| Formula | Symmetry | System | Theory | Remark | ΔEf [eV atom⁻¹] | experiment |
|---|---|---|---|---|---|---|
| PtNi2 | I4/mmm | - | PET-OMat-S (machine-learned potential) | - | -0.04 | - |
| Cu2GaAlS4 | I-4 | - | PET-OMat-S+D3(BJ) (machine-learned potential) | - | -0.76 | - |
| CoRu3 | R-3m | - | PBE | doubtful | 0.19 | - |
| RuCoIrPdSi8 | Pmm2 | - | PBE | doubtful: it includes the strain energy of another functional's geometry | -0.32 | - |
| Ga2GeSiO7 | Cm | - | revPBE | doubtful: it includes the strain energy of another functional's geometry | -1.74 | - |
| PbSnGe2 | R3m | - | revPBE | doubtful: it includes the strain energy of another functional's geometry | 0.15 | - |
| Ga2BAsSb2 | P3m1 | - | PBEsol+D3(BJ) | doubtful: it includes the strain energy of another functional's geometry | 0.11 | - |
| Sn3ZnO4 | Fmm2 | - | r2SCAN+D3(BJ)-ATM | - | -1.34 | - |
| ZrHfS4 | R-3m | - | PBE | doubtful: it includes the strain energy of another functional's geometry | -1.34 | - |
| Sn3Se2O4 | C2 | - | LDA | doubtful: it includes the strain energy of another functional's geometry | -1.05 | - |
| GaNbS4 | R-3m | - | PET-MAD-S 1.6 (machine-learned potential) | - | -0.52 | - |
| TiPtS2Se2 | P3m1 | - | MACE-MPA-0 (machine-learned potential) | doubtful: it includes the strain energy of another functional's geometry | -0.74 | - |
| Mg5S3Se2 | R3m | - | r²SCAN | doubtful: it includes the strain energy of another functional's geometry | -1.57 | - |
| silver aluminum telluride (AgAlTe2) | R-3m | - | PET-MAD-S 1.6 (machine-learned potential) | - | -0.30 | - |
| In2GaAlO6 | Cm | - | r²SCAN | - | -2.15 | - |
| GeBiSbSe4 | I-4m2 | - | PBEsol | - | -0.19 | - |
| W5GeSi9 | Fmm2 | - | LDA | doubtful: it includes the strain energy of another functional's geometry | -0.37 | - |
| Sc2FeIr5B2 | P4/mbm | - | PBE | - | -0.71 | - |
| Ti2CN | R-3m | - | LDA | - | -1.59 | - |
| EuSi3 | P4/mmm | - | SevenNet-l3i5 (machine-learned potential) | - | -0.08 | - |
| Sc2PbSnO6 | R3 | - | PBEsol | - | -2.52 | - |
| 4H-SiC | P63mc | started as P63mc | PBEsol+D3(BJ) | - | -0.29 | formation enthalpy = -66.6 kJ/mol (4H) |
| Zr10Al3As3 | P-62m | - | SevenNet-0 (machine-learned potential) | - | -0.71 | - |
| W3Nb4 | R-3m | - | r²SCAN | - | 0.37 | - |